| Formula | Symmetry | System | Method | Remark | Result | lab value |
|---|---|---|---|---|---|---|
| AlInS₃ | R3c | neutral Hᵢ, 30-atom cell, chemical potentials of the pure elements | PBE | - | formation enthalpy 1.4 eV | - |
| In3PAsSb | Imm2 | (010) surface, 4.4 Å film | PBEsol+D3(BJ) | doubtful: it includes the strain energy of another functional's geometry | surface energy σ 0.7 J m⁻² | - |
| CoPtNi | P3m1 | - | EAM (force field) | - | volume 12 Å^3/atom | - |
| β-Co | - | (111)-oriented surface, 12.0 Å thick | PW91 | doubtful: it includes the strain energy of another functional's geometry | surface energy σ 2.0 J m⁻² | Co (Fm-3m): mean surface energy 2.282 J/m² (high temperature, near melting point) |